Q: What does ωB97M-V/SMD//B3LYP-D4 with no outer waters give for aqueous [RhCl6]³⁻ (octahedral, singlet)?
A: The Wiberg bond order of the Rh–Cl bond is 0.44.